Calculated properties

DD-RSH-CAM run on 3C-SiC, Sn_C center finished: r_min(Sn–Si), charge state q = +3 = 2.38 Å, off-center distance of the Sn dopant, charge state +3 = 0.01 Å, r_min(Sn–Si), charge state q = +2 = 2.33 Å, off-center distance of the Sn dopant, charge state +2 = 0.04 Å, r_min(Sn–Si), charge state q = +1 = 2.30 Å, off-center distance of the Sn dopant, charge state +1 = 0.05 Å
r2SCAN+rVV10//rev-vdW-DF2 run on SiCl(ads) on Si-precovered Rh(211) with an Si areal density of 23.4 × 10^14 cm⁻², 1.07 nm² cell (remark: the same calculation in rev-vdW-DF2 missed its lab check on clean surfaces; the surface itself rearranges; the layer rearranges into a lower form than its reference; an adsorbed state may be short-lived; the slab's lower magnetic state isn't used) finished: formation energy relative to SiH4(g), HCl(g) and H2(g) = 2.21 eV, ΔE_ads relative to the clean surface (positive = weaker adsorption) = 6.19 eV
r2SCAN+rVV10 run on polar Pca2₁ HfO2 containing Ba on 3.12% of cation sites together with compensating O-site vacancies on 1.56% of O sites, clamped to the polar phase's (001) plane at -1% biaxial strain, in its own lowest orientation, one quasi-random Hf31BaO63 cell (remark: not checked against measurements) finished: calculated band-gap energy (counting any defect levels) = 4.55 eV
transition-state theory on r2SCAN+rVV10 run on TiN(100) (clean surface), reaction [C6H5N]H* + Hf(NMe2)4 → [C6H5N]Hf(NMe2)3* + HNMe2 (Hf(NMe2)4 = tetrakis(dimethylamido)hafnium) at a full inhibitor layer of aniline (bound by aniline → C6H6N* + ½ H2; 4.5 per nm²), less one molecule per cell,, 1.78 nm² cell, gas at 10 Pa (remark: not checked against measurements; from a constrained structure, not a true saddle; with estimated vibrations) finished: activation energy for reaction out of the adsorbed state from the Arrhenius equation at 250 °C = 1.28 eV, log10 of the frequency factor for reaction of the adsorbed molecule in s⁻¹ at 250 °C = 7.8, lg(k/s⁻¹) for the reaction starting from the adsorbed state, 250 °C = -4.6, lg(k_rev/s⁻¹), T = 250 °C = 12.1, log10 of the reaction probability per impingement at T = 250 °C = -18.1
r2SCAN molecular dynamics run on pristine W(110), one impact of a neutral 25 eV Cl atom, incident along the normal, on a line that passes 0.87 Å from W at the top and 0.84 Å from W 2.1 Å below the top, slab at 0 K, depths below the host's highest atom, negative above it (remark: one trajectory, not a mean) finished: instantaneous projectile kinetic energy (t = 0.7 fs) = 26.74 eV, instantaneous projectile kinetic energy (t = 5.9 fs) = 27.75 eV, instantaneous projectile kinetic energy (t = 11 fs) = 28.44 eV, instantaneous projectile kinetic energy (t = 16.2 fs) = 23.66 eV, instantaneous projectile kinetic energy (t = 20.7 fs) = 10.18 eV, instantaneous projectile kinetic energy (t = 24.4 fs) = 12.17 eV
transition-state theory on r2SCAN-D4//PBE0-D3(BJ) run on gas-phase reaction Zn(NEt2)2 → Zn(NHEt)(NEt2) + C2H4 (remark: not checked against measurements) finished: log10 k_uni (s⁻¹) in the high-pressure limit at 200 °C = -14.4, log10 k_uni (s⁻¹) in the high-pressure limit at 300 °C = -9.4, log10 k_uni (s⁻¹) in the high-pressure limit at 400 °C = -5.9
r2SCAN molecular dynamics run on bare monoclinic HfO2(-111) slab, one impact of a neutral 5 eV F atom, incident along the normal, on a line that passes 0.80 Å from O 1.2 Å below the top and 1.59 Å from Hf 1.2 Å below the top, slab at 0 K (remark: the total energy wasn't well conserved; one trajectory, not a mean) finished: maximum O recoil energy in the slab = 2.79 eV, maximum Hf recoil energy in the slab = 0.51 eV
DD-RSH-CAM run on cubic BAs in F-43m, Cu on B's site (remark: less sure for a partly filled d or f shell; this method missed its lab check) finished: trap level Et − Ev (0/+1) = 0.22 eV, trap depth Ec − Et (0/+1) = 1.57 eV, trap level Et − Ev (-1/0) = 0.61 eV, trap depth Ec − Et (-1/0) = 1.19 eV, trap level Et − Ev (-2/-1) = 1.25 eV, trap depth Ec − Et (-2/-1) = 0.54 eV
LAK on r2SCAN geometries run on low-density non-crystalline InGaZnO4 (mass density 5.53 g/cm³), In atom (bonded to 6 O at 2.03 to 2.42 Å), defect-free, quenched sample 4 (remark: such values missed their lab check, which had only other elements; a learned potential made the glass) finished: ¹¹⁵In nuclear quadrupole coupling constant (C_Q) = -191 MHz
r²SCAN run on Ge dangling bond with two Ge and one Si back-bond near the SiO2/Si0.25Ge0.75(001) interface, the Si0.25Ge0.75 relaxed, 0.5 Å into the Si0.25Ge0.75 from interface 2, total charge 0, reaction: Ge-H → bare Ge + H in a nearby bond (remark: one path at one site in one model; the products have a lower arrangement; only H's modes are counted; the same calculation in HSE06 missed its lab check) finished: zero-point energy of the transition state minus that of the reactant state, with hydrogen = -0.056 eV, ΔZPE of the forward barrier for D = -0.040 eV, zero-point energy correction to the reverse barrier for hydrogen = -0.072 eV, zero-point vibrational energy correction to the reverse activation barrier, deuterium isotope = -0.051 eV, zero-point energy contribution to ΔE of reaction, with hydrogen = 0.016 eV, reaction ZPE change, products minus reactants, with D = 0.011 eV
ωB97M-V/SMD//B3LYP-D4 run on aqueous cleavage of the Si-O bond of Si(OH)-O at a corner of the cube Si8O12, whose other corners bear H (a cluster model of SiO2) by water, 3 further explicit waters, in pure water, associative path (remark: this method missed its lab check; the change with temperature is unreliable) finished: effective activation Gibbs energy at 80 °C (maximum rise above the lowest preceding minimum, reactants included) = 108.4 kJ/mol, log₁₀(k_TST/s⁻¹) per bond (pure H₂O, 80 °C) = -3.2, effective activation Gibbs energy at 160 °C (maximum rise above the lowest preceding minimum, reactants included) = 123.8 kJ/mol, log₁₀(k_TST/s⁻¹) per bond (pure H₂O, 160 °C) = -2.0
PBEsol on r2SCAN geometries run on TaSi2 in P6222, Au migration by the vacancy mechanism, on Si's site, paired with a vacancy of Si (remark: the same calculation in r2SCAN missed its lab check) finished: extrinsic diffusion activation energy (fixed vacancy concentration) = 0.86 eV
r2SCAN+rVV10//rev-vdW-DF2 run on CH2NC* fragmentation step giving CH2* + CN* on a RhAl(110) slab with an Al/Rh mixed termination (remark: not checked against measurements) finished: ΔE of reaction with adsorbates at infinite separation = -0.19 eV
B2GP-PLYP-D3(BJ)//ωB97X-D3(BJ) run on the gas-phase dissociative electron attachment e⁻ + GeH2FCl → GeHFCl⁻ + H (remark: not checked against measurements) finished: 0 K thermochemical limit for the reaction = 0.62 eV
ωB97X-D3(BJ) run on gaseous Si5H12, name: neopentasilane finished: charge of the central silicon atom in the Hirshfeld scheme = -0.04 e, Hirshfeld charge on each silyl ligand = 0.01 e
scalar-relativistic r2SCAN run on isolated neutral Kr–W atom pair, lowest electronic state found, spin-unrestricted finished: expectation value of S² at a separation of 2.4 Å = 12.01, expectation value of S² at a separation of 2.6 Å = 12.01, expectation value of S² at a separation of 2.8 Å = 12.01, expectation value of S² at a separation of 3 Å = 12.01, expectation value of S² at a separation of 3.25 Å = 12.01
r2SCAN+rVV10//rev-vdW-DF2 run on SiFI adsorbed on Si-terminated Mo3Si(110) (remark: the same calculation in rev-vdW-DF2 missed its lab check) finished: formation energy w.r.t. HF(g) + SiH4(g) + HI(g) + H2(g) = -3.09 eV
a collision-limit estimate on ωB97M-V//PBE0-D3(BJ) run on gas-phase reaction Y(MeCp)3 → Y(MeCp)2 + MeCp (remark: not checked against measurements) finished: log10 of an upper bound on the high-pressure rate constant in s⁻¹ at 200 °C = -22.9, log10 of an upper bound on the high-pressure rate constant in s⁻¹ at 300 °C = -15.3, log10 of an upper bound on the high-pressure rate constant in s⁻¹ at 400 °C = -9.9
transition-state theory on RPBE//r2SCAN+rVV10 run on otherwise H-covered Si(001)-2×1, reaction NH3(g) → NH2* + H* (dissociative adsorption) at the two atoms of one dimer (bare Ge and bare Ge), 2.36 nm² cell (remark: r2SCAN+rVV10 missed its lab check on barriers) finished: base-10 logarithm of the rate constant (s⁻¹) at 800 °C, with the adsorbed state as the initial state = 6.9, base-10 logarithm of the rate constant (s⁻¹) at 1000 °C, with the adsorbed state as the initial state = 7.7
r²SCAN run on RuAl in Pm-3m, under a constant hydrostatic pressure of 4 GPa, in shear on (110) along [001], other stresses relaxed, stress and strain counted from the hydrostatic state (remark: run without spin, though a magnetic state lies lower at the highest stress) finished: Cauchy shear stress τ under 1.4% shear deformation = 1.98 GPa, Cauchy shear stress τ under 3.5% shear deformation = 4.91 GPa, Cauchy shear stress τ under 7% shear deformation = 9.54 GPa, Cauchy shear stress τ under 10.5% shear deformation = 13.6 GPa, Cauchy shear stress τ under 14% shear deformation = 16.7 GPa, Cauchy shear stress τ under 17.5% shear deformation = 18.8 GPa
r²SCAN run on Cu in Fm-3m, Mn solute atom at an Cu lattice site, coherent TB on (111), (remark: this method missed its lab check) finished: Δγ per 1% of sites (dilute random solution estimate) = -0.3 mJ/m²
r²SCAN run on amorphous InGaZnO_x (In/Ga/Zn molar ratio 5/1/6), In atom (with a share of the trapped electrons; neighbours O at 2.12, 2.13 and 2.28 Å; nearest metal Zn at 2.59 Å; 2.67 Å from the defect) at interstitial H (charge -1; as a hydroxyl; nearest metals In at 2.6 Å, Zn at 2.6 Å, In at 2.7 Å, Zn at 2.7 Å and In at 2.8 Å) (remark: a learned potential made the glass; the structure isn't a minimum in HSE06; it may ionize in a larger cell; metals trap two of the electrons, and in HSE06 such forms are almost never as stable as charge +1) finished: change in atomic-sphere s occupancy Δns (same atom, with the defect minus without) = 0.12
RPBE on rescaled PBEsol geometries run on Pt in Fm-3m, freestanding 2.26 nm (111) film, 10 atomic layers finished: DOS at EF = 2.39 states/(eV atom)
r2SCAN+rVV10 run on 2×1 reconstruction of Si(100) with one OH and one H coadsorbed on each dimer and OH at the same end of every dimer in a row, reaction O-H* + HfCl4 → O-HfCl3* + HCl, 1.18 nm² cell (remark: not checked against measurements) finished: energy of the adsorbed products relative to the separated reactants = -0.69 eV, E(separated products) − E(separated reactants) = -0.49 eV, desorption energy E_des of the gas-phase product = 0.20 eV
HSE06 on r2SCAN geometries run on amorphous InGaZnO_x (In/Ga/Zn molar ratio 4/2/3), In atom (bonded to 6 O; 3.52 Å from the defect) at interstitial H (charge -1; as a hydroxyl; nearest metals Zn at 2.4 Å, Ga at 2.5 Å, Zn at 3.0 Å, In at 3.2 Å and Ga at 3.3 Å) (remark: such values missed their lab check, which had only other elements; a learned potential made the glass; it may ionize in a larger cell; metals trap two of the electrons, and in HSE06 such forms are almost never as stable as charge +1; includes a lasting rearrangement of the glass) finished: ¹¹⁵In nuclear quadrupole coupling constant (C_Q) = -361 MHz
r²SCAN run on rutile SnO2, Si_Sn center, charge 0 finished: ⟨q_Bader⟩ over 4 O atoms at 1.8 Å from the defect centre = -1.39 e, ⟨q_Bader⟩ over 2 O atoms at 1.9 Å from the defect centre = -1.38 e, ⟨q_Bader⟩ over 2 Sn atoms at 3.1 Å from the defect centre = 2.56 e, ⟨q_Bader⟩ over 4 Sn atoms at 3.6 Å from the defect centre = 2.56 e, ⟨q_Bader⟩ over 2 O atoms at 3.6 Å from the defect centre = -1.28 e, net Bader charge of one oxygen atom located 3.7 Å from the centre of the defect = -1.28 e
B2GP-PLYP-D3(BJ)//ωB97X-D3(BJ) run on gaseous ZrOBr, name: bromooxozirconium (remark: not checked against measurements; spin-contaminated) finished: vertical electron affinity (VEA) = 1.40 eV
ωB97M-V//ωB97X-D3(BJ) run on gaseous SiH2(CH2Ph), name: (benzyl)dihydridosilicon (remark: not checked against measurements) finished: EA_adiab = 1.54 eV
HSE06 on r2SCAN geometries run on amorphous ternary oxide containing indium and zinc in a mole ratio of 5 to 1, In atom (bonded to 6 O; 3.99 Å from the defect) at an O vacancy holding one H (charge +1; as H on metal; the missing O was bonded to 3 In and 1 Zn; nearest metals In at 2.0 Å, Zn at 2.5 Å, In at 2.6 Å, In at 2.8 Å and In at 3.0 Å) (remark: such values missed their lab check, which had only other elements; a learned potential made the glass) finished: ¹¹⁵In nuclear quadrupole coupling constant (C_Q) = -203 MHz
rev-vdW-DF2 run on *CH3CHCHC → *CH2CHCHC + *H on t-WSi2(112) (tetragonal phase, Si-terminated) (remark: this method missed its lab check) finished: Ea from the adsorbed reactant = 1.19 eV
HSE06 ΔSCF run on nitrided SiO2 film on the polar 4H-SiC surfaces, Si atom (bonded to 2 N at 1.79 to 1.82 Å and 2 C at 1.89 to 1.91 Å; 1.4 Å into the 4H-SiC from the interface at the C face (000-1) of 4H-SiC) in a stack (remark: atoms' shifts narrowly missed their lab check; one small model of the interface; the frozen core made Si's shifts 12% too large in test molecules) finished: Si 2p CLS vs. mean BE inside 4H-SiC = 1.16 eV
optB88-vdW//r2SCAN+rVV10 run on a-Al2O3 (7.2 OH/nm²), hexafluoroacetylacetone (enol) adsorbed, 1.11 nm² cell (remark: not checked against measurements; one patch of a glass that a learned potential made; the slab has a lower form) finished: molecular ΔE_ads (negative for binding) = -1.42 eV